Calculated properties

tetragonal CdZn4Te5 [I-4] by r²SCAN+rVV10 → V/N 29.4 Å3/atom
monoclinic BaMg3Pt2 [C2/m], neutral platinum vacancy (V_Pt) by r²SCAN → ΔM_tot per vacancy 0.00 μ_B
monoclinic AgZnGaTe3 [Cm] by r²SCAN+rVV10 → average electron effective mass 0.11 mₑ
rhombohedral Pd6Te(01-12) surface [R-3m] by r²SCAN+rVV10 → γ_surf 1.54 J m-2
Hf4FeSn2 [I4/mcm], (210) surface by r²SCAN → γ_surf 1.53 J m-2
two-layer pseudowollastonite (CaSiO3), neutral oxygen vacancy (V_O), O-rich by r²SCAN → formation energy E_f 5.59 eV
tetragonal LaCoGe [P4/nmm], no spin by r²SCAN → ρ 7.25 g/cm^3, E_coh 4.72 eV per atom, total DOS at the Fermi energy 0.731 per eV per atom
tetragonal BiCu3Se4 [I-42m] by r²SCAN → ρ 6.36 g/cm^3, energy relative to competing phases 38 meV atom⁻¹, E_coh 3.24 eV per atom, total DOS at the Fermi energy 0.56 per eV per atom
monoclinic Mn5Fe5Ga2 [Cm] by r²SCAN (remark: the magnetic order is undecided) → net magnetization 0.55 μ_B/atom
trigonal Sr2TeF2 [P-3m1] by r²SCAN → compression modulus 46 GPa
triclinic TlAgPbAs2S5 [P-1], magnesium-for-arsenic substitution (Mg_As) by the study of a defect (r²SCAN+rVV10, against HSE06's band edges) → defect formation enthalpy at mid-gap EF under the growth conditions most favourable to the defect 1.22 eV
tetragonal CuHgInTe3 [I-42d] by r²SCAN → formation energy -0.31 eV per atom
cubic YZrRh2 [Fm-3m] by r²SCAN → compression modulus 142 GPa
matlockite-type BaIF [P4/nmm] by TDDFT on the F centre (PBE0, in an embedded cluster) → mean F-center absorption energy (TDDFT) 2.31 eV, F-centre excitation energy (lowest band component, TD-DFT) 2.274 eV, energy splitting ΔE of the F center's optical absorption band in TDDFT 0.10 eV
cubic TiNb31N32 [Pm-3m] by r²SCAN → V/N 10.7 Å3/atom
tetragonal PbZrO4 [I41/a], start: HSE06 by G0W0@HSE06 (with r²SCAN's spin-orbit coupling added) → spin-orbit-corrected minimum direct gap from HSE06-based G₀W₀ 3.49 eV, difference between the lowest direct and fundamental band gaps (E_dir − Eg) from G₀W₀ on top of HSE06, including SOC 0.00 eV
Cu2MnSe4 [Imma] by r²SCAN → ρ 5.98 g/cm^3, energy relative to competing phases 50 meV atom⁻¹, E_coh 3.38 eV per atom, total DOS at the Fermi energy 0.48 per eV per atom
hexagonal MnSb(11-20) surface by r²SCAN → workfunction 4.53 eV
MAX-phase Ta2GaC by r²SCAN → modulus of rigidity (G) 121 GPa, modulus of elasticity in tension 306 GPa
orthorhombic InCl3 [Cmcm] by r²SCAN → ion-clamped dielectric constant (r²SCAN) 3.23
monoclinic Y3SnSe2(131) surface [C2/m] by r²SCAN → ΔE_ads of undissociated NH3 at the r²SCAN level -1.05 eV
rhombohedral PdPtTe3 [R-3m] by r²SCAN+rVV10 → ρ 9.55 g/cm^3, energy relative to competing phases 13 meV atom⁻¹, E_coh 4.01 eV per atom, total DOS at the Fermi energy 0.31 per eV per atom
SnP4O12 [Pbcn] by r²SCAN → compression modulus 22 GPa
RbCu2Sb2 [C2/m] by r²SCAN+rVV10 → V/N 25.4 Å3/atom
rhombohedral Bi2Te3 [R-3m] by r²SCAN+rVV10 → interlayer slip barrier per unit area 2.91 meV Å⁻², interlayer sliding barrier (at the harder gap if there are two) 2.91 meV Å⁻²
triclinic Ca2CrWO6 [P-1] by r²SCAN+U → maximum local magnetic moment 2.38 μ_B, saturation magnetisation μ_0M_s 0.00 T, min(E_non-FM) − EFM -22 meV per magnetic atom
triclinic Hg3Cd8TcTe12 [P1] by r²SCAN+rVV10 → modulus of rigidity (G) 13 GPa, modulus of elasticity in tension 34 GPa
rhombohedral InGe6Se8(0001) surface [R-3] by r²SCAN+rVV10 → γ_surf 0.18 J m-2
Tb4Se5 [I4/m] by r²SCAN+rVV10 → modulus of rigidity (G) 42 GPa, modulus of elasticity in tension 106 GPa
rhombohedral Li3BiTe3 [R-3] by r²SCAN+rVV10 → ρ 5.07 g/cm^3, E_coh 2.92 eV per atom
LiVO3 [R-3] by the study of doping limits (r²SCAN, against HSE06's band edges) → n-type Fermi-level pinning position below the conduction band edge 0.78 eV, p-type doping limit above the VBM 2.18 eV
Mg2InCr3S8 [R-3m] by r²SCAN → V/N 19.8 Å3/atom